DFT results

| crystal | space group | case | method | result |
|---|---|---|---|---|
| Hf3Ta2NbC6 | P-3m1 | Vac_Hf⁰ center (site 1 of 2), 36-atom host supercell | OFR2 | density of states within about 0.4 eV of the Fermi energy 0.245 states/eV per atom |
| In3Ga3PSb5 | Pmm2 | neutral In vacancy (next to 4 Sb), 24-atom cell | PBEsol | density of states within about 0.4 eV of the Fermi energy 0.351 states/eV per atom |
| Zr6Cu2PN | C2/m | - | PBEsol | density of states within about 0.4 eV of the Fermi energy 0.717 states/eV per atom; Hill-averaged shear modulus GH 57.79 GPa; VRH-averaged elastic modulus E 151.9 GPa; highest zone-center phonon frequency of the computed cell 526.8 cm^-1; energy relative to the composition-weighted average of Zr3CuN and Zr3CuP in their Cmcm forms 12.38 meV atom⁻¹; Poisson's ratio from the Hill-averaged bulk and shear moduli 0.314 |
| Nb2Rh2AsP | P21/m | - | r²SCAN | density of states within about 0.4 eV of the Fermi energy 0.557 states/eV per atom; Hill-averaged shear modulus GH 81.88 GPa; VRH-averaged elastic modulus E 218.9 GPa; energy relative to the composition-weighted average of NbRhP and NbRhAs in their Pnma forms -2.313 meV atom⁻¹; Poisson's ratio from the Hill-averaged bulk and shear moduli 0.337; vL (polycrystal) 5.983 km s⁻¹ |
| ScHfZr2N | P2/m | W_Sc center, site fraction 1/6 | r²SCAN | density of states within about 0.4 eV of the Fermi energy 0.773 states/eV per atom |
| ZrPt2Ag | I4/mmm | Ir_Pt center, site fraction 1/16 | r²SCAN | density of states within about 0.4 eV of the Fermi energy 0.355 states/eV per atom |
| HfTaAg | P4/nmm | - | PBEsol | density of states within about 0.4 eV of the Fermi energy 0.794 states/eV per atom |
| Pd5Au3 | Cmmm | - | OFR2 | density of states within about 0.4 eV of the Fermi energy 1.176 states/eV per atom |
| Zr3Ag | Pm-3n | - | AM05+SOC | density of states within about 0.4 eV of the Fermi energy 1.173 states/eV per atom |
| SrPtAuIn | R3m | Vac_Pt⁰ center, 32-atom host supercell | MS-PBEl | density of states within about 0.4 eV of the Fermi energy 0.414 states/eV per atom |
| Sc4CoZnGa2 | R-3m | - | vdW-DF-cx | density of states within about 0.4 eV of the Fermi energy 0.595 states/eV per atom; spin polarization around the Fermi energy 3.11 %; maximum spin magnetic moment on a single atom 0.941 μ_B |
| ordered Co2Si0.5Ge0.5 | Pmc21 | Co_Si⁰ center, 24-atom host supercell | r²SCAN | density of states within about 0.4 eV of the Fermi energy 0.719 states/eV per atom; spin polarization around the Fermi energy -45.12 %; total spin moment ms of the cell 17.66 μ_B; maximum spin magnetic moment on a single atom 2.073 μ_B |